Computed values

[PET-MAD-S 1.6 (machine-learned potential)] CdInZr₄C₂ (P-6m2): volume = 18 Å³/atom